cubic Laves phase V₂Zr, Zr_V⁰ center, 24-atom cell | r²SCAN | density of states within about 0.4 eV of the Fermi level: 1.716 states/eV per atom
MoNbS₄ (P-6m2, no. 187) | LDA | density of states within about 0.4 eV of the Fermi level: 0.363 states/eV per atom